YFe$_{4}$Ge$_{2}$ (space group Pnnm, #58) by DFT-r2SCAN -> mean E$_{vac}$ for a set of vacancies 1.72 eV
Fe5Al6 (space group I4/mmm) by DFT-r2SCAN -> incompressibility 123 GPa